pyridine adsorbed on α-cristobalite SiO2(101) with 4.9 single silanols per nm², coverage 0.61 per nm², intact; rev-vdW-DF2//r²SCAN+rVV10 (remark: the same calculation in r2SCAN+rVV10 missed its lab check); E_ads (negative for stable adsorption): -0.85 eV